Calculated properties

BaNi3P2(100) surface [#12], 6.6 Å thin film by WC → calculated band gap E_g 0.00 eV
Ta6FeGa2 [#189] by MS-B86bl → calculated band gap E_g 0.00 eV
PbAt2 [#186], 2D slab, 1-layer-thick film by DFT-LDA → ionization potential 6.18 eV
Rb2AsOF5 [#107] by PBEsol+D3(BJ) (remark: doubtful: it includes the strain energy of another functional's geometry) → ΔE_f -2.36 eV/atom
TiVN [P3m1], (11-20) surface, 5.8 Å film by PBEsol+SOC → DOS within ~0.2 eV of E_F 0.834 states/eV per atom, maximum spin magnetic moment on a single atom 0.667 Bohr magnetons, maximum magnitude of the site-projected orbital moment 0.009 Bohr magnetons
MnAgAl2(110) surface [#123], 5.9 Å thin film by r2SCAN meta-GGA → net magnetic moment μ 0.82 μB/atom
MgZn2O3 [#6], neutral O vacancy (V_O) (site 2 of 6), 24-atom cell, μ_i = μ_i(pure element) by MACE-MPA-0+D3(BJ) (machine-learned potential) → formation energy 4.82 eV
Sr2AuZn3 [Fmmm], neutral Zn vacancy (site 2 of 2), 36-atom cell, from the pure elements by r2SCAN+SOC (remark: doubtful: it includes the strain energy of another functional's geometry) → formation energy 0.77 eV